Computed values

Formula	Symmetry	Theory	Cell length a [Å]	Calculated density [g/cc]	Nearest-neighbor distance averaged over all atoms [Å]
cubic Ba2BiTaO6	Fm-3m	PBE	8.674	7.741	2.247
NbFeCaPbO6	F-43m	PBE	7.996	6.391	2.154